Computed values

1. InGaZnO₄ in the amorphous phase, O atom (bonded to 1 In, 1 Ga and 1 Zn; 3.63 Å from the defect) at interstitial H (charge -1; as H on metal; nearest metals Zn at 1.7 Å, Ga at 1.8 Å, Zn at 2.7 Å, Ga at 2.9 Å and Zn at 3.0 Å): r2SCAN meta-GGA (remark: not checked against measurements; a learned potential made the glass; usually not the lowest form at this charge; without the cell's charged background, about 0.2 eV higher per unit of positive charge; with the core hole its sign may differ) initial-state oxygen 1s core-electron binding energy minus its mean value in the film without defects 0.08 eV, initial-state O 1s core-level binding energy shift relative to the same atom in the defect-free structure -0.10 eV
2. a-In–Ga–Zn–O with cation ratio In:Ga:Zn = 1:4:1, O atom (bonded to 1 In, 1 Ga and 1 Zn; 2.76 Å from the defect) at an O vacancy holding two H (charge +2; as one H on metal and a hydroxyl; the missing O was bonded to 3 Ga; nearest metals Ga at 1.8 Å, Ga at 2.4 Å, Ga at 2.8 Å, Ga at 2.9 Å and Ga at 3.1 Å): r2SCAN meta-GGA (remark: not checked against measurements; a learned potential made the glass; without the cell's charged background, about 0.2 eV higher per unit of positive charge; with the core hole its sign may differ) initial-state oxygen 1s core-electron binding energy minus its mean value in the film without defects -0.28 eV, initial-state O 1s core-level binding energy shift relative to the same atom in the defect-free structure 0.04 eV
3. a-In–Ga–Zn–O with cation ratio In:Ga:Zn = 4:1:1, O atom (bonded to 3 In and 1 Zn; 3.73 Å from the defect) at interstitial H (charge +1; as a hydroxyl; nearest metals Ga at 2.5 Å, In at 2.5 Å, In at 2.5 Å, Zn at 2.7 Å and In at 3.3 Å): r2SCAN meta-GGA (remark: not checked against measurements; a learned potential made the glass; without the cell's charged background, about 0.2 eV higher per unit of positive charge; with the core hole its sign may differ) initial-state oxygen 1s core-electron binding energy minus its mean value in the film without defects 0.36 eV, initial-state O 1s core-level binding energy shift relative to the same atom in the defect-free structure 0.09 eV
4. a-InGaO (In:Ga = 3:1), O atom (bonded to 2 In and 1 Ga; 3.41 Å from the defect) at interstitial H (charge -1; as a hydroxyl; nearest metals In at 2.5 Å, In at 2.7 Å, In at 2.7 Å, In at 2.7 Å and In at 2.8 Å): r2SCAN meta-GGA (remark: not checked against measurements; a learned potential made the glass; it may ionize in a larger cell; metals trap two of the electrons, and in HSE06 such forms are almost never as stable as charge +1; without the cell's charged background, about 0.2 eV higher per unit of positive charge; with the core hole its sign may differ) initial-state oxygen 1s core-electron binding energy minus its mean value in the film without defects -0.41 eV, initial-state O 1s core-level binding energy shift relative to the same atom in the defect-free structure -0.11 eV
5. a-In–Ga–Zn–O with cation ratio In:Ga:Zn = 5:1:3, O atom (bonded to 2 In, 1 Ga and 1 Zn; 3.37 Å from the defect) at interstitial H (charge +1; as a hydroxyl; nearest metals In at 2.3 Å, In at 2.5 Å, In at 2.6 Å, Ga at 2.6 Å and In at 3.2 Å): r2SCAN meta-GGA (remark: not checked against measurements; a learned potential made the glass; without the cell's charged background, about 0.2 eV higher per unit of positive charge; with the core hole its sign may differ) initial-state oxygen 1s core-electron binding energy minus its mean value in the film without defects 0.24 eV, initial-state O 1s core-level binding energy shift relative to the same atom in the defect-free structure 0.06 eV
6. a-In–Ga–Zn–O with cation ratio In:Ga:Zn = 1:3:2, O atom (bonded to 1 In and 2 Ga; 3.06 Å from the defect) at an O vacancy (charge +2; the missing O was bonded to 2 In and 1 Zn; nearest metals In at 2.2 Å, In at 2.5 Å, Zn at 2.7 Å, Ga at 3.4 Å and Ga at 3.5 Å): r2SCAN meta-GGA (remark: not checked against measurements; a learned potential made the glass; includes a lasting rearrangement of the glass; without the cell's charged background, about 0.2 eV higher per unit of positive charge; with the core hole its sign may differ) initial-state oxygen 1s core-electron binding energy minus its mean value in the film without defects -0.10 eV, initial-state O 1s core-level binding energy shift relative to the same atom in the defect-free structure 0.64 eV
7. a-In–Ga–Zn–O with cation ratio In:Ga:Zn = 1:1:4, O atom (bonded to 1 In and 3 Zn; 3.40 Å from the defect) at interstitial H (charge +1; as a hydroxyl; nearest metals Zn at 2.4 Å, Ga at 2.5 Å, Zn at 2.7 Å, Zn at 2.7 Å and Zn at 2.7 Å): r2SCAN meta-GGA (remark: not checked against measurements; a learned potential made the glass; includes a lasting rearrangement of the glass; without the cell's charged background, about 0.2 eV higher per unit of positive charge; with the core hole its sign may differ) initial-state oxygen 1s core-electron binding energy minus its mean value in the film without defects -0.05 eV, initial-state O 1s core-level binding energy shift relative to the same atom in the defect-free structure 0.17 eV
8. In₂O₃ in the amorphous phase, O atom (bonded to 4 In; 3.52 Å from the defect) at an O vacancy (charge +2; the missing O was bonded to 4 In; nearest metals In at 2.1 Å, In at 2.2 Å, In at 2.3 Å, In at 2.7 Å and In at 3.5 Å): r2SCAN meta-GGA (remark: not checked against measurements; a learned potential made the glass; the structure isn't a minimum in HSE06; includes a lasting rearrangement of the glass; without the cell's charged background, about 0.2 eV higher per unit of positive charge; with the core hole its sign may differ) initial-state oxygen 1s core-electron binding energy minus its mean value in the film without defects 0.60 eV, initial-state O 1s core-level binding energy shift relative to the same atom in the defect-free structure 0.30 eV
9. amorphous In-Ga-Zn oxide (In:Ga:Zn = 5:1:6), O atom (bonded to 2 In and 2 Zn; 3.03 Å from the defect) at an O vacancy holding one H (charge -1; as H on metal; the missing O was bonded to 2 In and 2 Zn; nearest metals Zn at 1.8 Å, In at 2.0 Å, Zn at 2.3 Å, In at 2.7 Å and In at 3.7 Å): r2SCAN meta-GGA (remark: not checked against measurements; a learned potential made the glass; it may ionize in a larger cell; metals trap two of the electrons, and in HSE06 such forms are almost never as stable as charge +1; without the cell's charged background, about 0.2 eV higher per unit of positive charge; with the core hole its sign may differ) initial-state oxygen 1s core-electron binding energy minus its mean value in the film without defects 0.26 eV, initial-state O 1s core-level binding energy shift relative to the same atom in the defect-free structure -0.06 eV
10. amorphous In-Ga-Zn oxide (In:Ga:Zn = 2:2:1), O atom (bonded to 2 In and 1 Ga; to 2 In, 1 Ga and 1 Zn without the defect; 2.05 Å from the defect) at interstitial H (charge +1; as a hydroxyl; nearest metals Ga at 2.4 Å, In at 2.5 Å, Zn at 2.8 Å, Ga at 2.9 Å and In at 3.4 Å): r2SCAN meta-GGA (remark: not checked against measurements; a learned potential made the glass; without the cell's charged background, about 0.2 eV higher per unit of positive charge; with the core hole its sign may differ) initial-state oxygen 1s core-electron binding energy minus its mean value in the film without defects 0.06 eV, initial-state O 1s core-level binding energy shift relative to the same atom in the defect-free structure -0.02 eV
11. a-In–Ga–Zn–O with cation ratio In:Ga:Zn = 3:1:2, O atom (bonded to 3 In and 1 Zn; 3.17 Å from the defect) at an O vacancy (charge 0; the missing O was bonded to 2 In and 1 Ga; nearest metals In at 1.7 Å, In at 2.3 Å, Ga at 2.4 Å, Ga at 3.1 Å and Zn at 3.5 Å): r2SCAN meta-GGA (remark: not checked against measurements; a learned potential made the glass; it may ionize in a larger cell; with the core hole its sign may differ) initial-state oxygen 1s core-electron binding energy minus its mean value in the film without defects -0.10 eV, initial-state O 1s core-level binding energy shift relative to the same atom in the defect-free structure -0.19 eV
12. a-InGaO (In:Ga = 2:1), O atom (bonded to 4 In; 2.70 Å from the defect) at interstitial H (charge -1; as H on metal; nearest metals In at 1.9 Å, In at 1.9 Å, In at 2.8 Å, In at 3.0 Å and In at 3.3 Å): r2SCAN meta-GGA (remark: not checked against measurements; a learned potential made the glass; usually not the lowest form at this charge; includes a lasting rearrangement of the glass; without the cell's charged background, about 0.2 eV higher per unit of positive charge; with the core hole its sign may differ) initial-state oxygen 1s core-electron binding energy minus its mean value in the film without defects -0.03 eV, initial-state O 1s core-level binding energy shift relative to the same atom in the defect-free structure 0.30 eV
13. a-In–Ga–Zn–O with cation ratio In:Ga:Zn = 2:1:1, O atom (bonded to 2 In and 2 Zn; 3.34 Å from the defect) at interstitial H (charge -1; as a hydroxyl; nearest metals In at 2.5 Å, In at 2.7 Å, Zn at 2.8 Å, Zn at 2.8 Å and In at 2.9 Å): r2SCAN meta-GGA (remark: not checked against measurements; a learned potential made the glass; the structure isn't a minimum in HSE06; metals trap two of the electrons, and in HSE06 such forms are almost never as stable as charge +1; includes a lasting rearrangement of the glass; without the cell's charged background, about 0.2 eV higher per unit of positive charge; with the core hole its sign may differ) initial-state oxygen 1s core-electron binding energy minus its mean value in the film without defects -0.18 eV, initial-state O 1s core-level binding energy shift relative to the same atom in the defect-free structure 0.04 eV
14. a-InZnO (In:Zn = 1:3), O atom (bonded to 2 In and 2 Zn; 3.89 Å from the defect) at an O vacancy holding two H (charge +2; as one H on metal and a hydroxyl; the missing O was bonded to 1 In and 3 Zn; nearest metals Zn at 2.0 Å, Zn at 2.3 Å, Zn at 2.4 Å, In at 2.4 Å and Zn at 3.2 Å): r2SCAN meta-GGA (remark: not checked against measurements; a learned potential made the glass; without the cell's charged background, about 0.2 eV higher per unit of positive charge; with the core hole its sign may differ) initial-state oxygen 1s core-electron binding energy minus its mean value in the film without defects 0.25 eV, initial-state O 1s core-level binding energy shift relative to the same atom in the defect-free structure 0.13 eV
15. a-InZnO (In:Zn = 1:1), O atom (bonded to 1 In and 2 Zn; 2.87 Å from the defect) at an O vacancy (charge +2; the missing O was bonded to 3 In and 1 Zn; nearest metals In at 2.1 Å, Zn at 2.5 Å, In at 2.6 Å, In at 2.6 Å and In at 3.5 Å): r2SCAN meta-GGA (remark: not checked against measurements; a learned potential made the glass; includes a lasting rearrangement of the glass; without the cell's charged background, about 0.2 eV higher per unit of positive charge; with the core hole its sign may differ) initial-state oxygen 1s core-electron binding energy minus its mean value in the film without defects -0.63 eV, initial-state O 1s core-level binding energy shift relative to the same atom in the defect-free structure -0.12 eV
16. a-In–Ga–Zn–O with cation ratio In:Ga:Zn = 10:1:1, O atom (bonded to 3 In and 1 Zn; 3.16 Å from the defect) at an O vacancy (charge +2; the missing O was bonded to 3 In; nearest metals In at 2.1 Å, In at 2.3 Å, In at 2.5 Å, In at 2.9 Å and In at 3.4 Å): r2SCAN meta-GGA (remark: not checked against measurements; a learned potential made the glass; without the cell's charged background, about 0.2 eV higher per unit of positive charge; with the core hole its sign may differ) initial-state oxygen 1s core-electron binding energy minus its mean value in the film without defects 0.03 eV, initial-state O 1s core-level binding energy shift relative to the same atom in the defect-free structure -0.08 eV
17. amorphous Ga-Zn oxide (Ga:Zn = 1:2), O atom (bonded to 4 Zn; 3.94 Å from the defect) at an O vacancy holding one H (charge -1; as H on metal; the missing O was bonded to 2 Ga and 1 Zn; nearest metals Zn at 1.6 Å, Ga at 1.8 Å, Zn at 3.0 Å, Ga at 3.2 Å and Zn at 3.3 Å): r2SCAN meta-GGA (remark: not checked against measurements; a learned potential made the glass; metals trap two of the electrons, and in HSE06 such forms are almost never as stable as charge +1; without the cell's charged background, about 0.2 eV higher per unit of positive charge; with the core hole its sign may differ) initial-state oxygen 1s core-electron binding energy minus its mean value in the film without defects 0.13 eV, initial-state O 1s core-level binding energy shift relative to the same atom in the defect-free structure -0.06 eV
18. a-In–Ga–Zn–O with cation ratio In:Ga:Zn = 2:1:2, O atom (of a hydroxyl; neighbours Zn at 2.03 Å (which has 5 O), In at 2.10 Å (5 O), Zn at 2.32 Å (6 O); H at 0.990 Å; 0.99 Å from the defect) at an O vacancy holding two H (charge +2; as one H on metal and a hydroxyl; the missing O was bonded to 3 In and 1 Ga; nearest metals Ga at 1.8 Å, In at 2.3 Å, In at 2.5 Å, In at 2.5 Å and Ga at 3.6 Å): r2SCAN meta-GGA (remark: not checked against measurements; a learned potential made the glass; without the cell's charged background, about 0.2 eV higher per unit of positive charge; with the core hole its sign may differ) initial-state oxygen 1s core-electron binding energy minus its mean value in the film without defects 0.88 eV, initial-state O 1s core-level binding energy shift relative to the same atom in the defect-free structure 1.38 eV
19. amorphous In-Ga-Zn oxide (In:Ga:Zn = 4:2:3), O atom (bonded to 2 In and 1 Ga; 3.46 Å from the defect) at interstitial H (charge -1; as a hydroxyl; nearest metals Zn at 2.4 Å, Zn at 2.6 Å, Ga at 2.7 Å, In at 2.8 Å and In at 2.8 Å): r2SCAN meta-GGA (remark: not checked against measurements; a learned potential made the glass; metals trap two of the electrons, and in HSE06 such forms are almost never as stable as charge +1; without the cell's charged background, about 0.2 eV higher per unit of positive charge; with the core hole its sign may differ) initial-state oxygen 1s core-electron binding energy minus its mean value in the film without defects 0.19 eV, initial-state O 1s core-level binding energy shift relative to the same atom in the defect-free structure -0.12 eV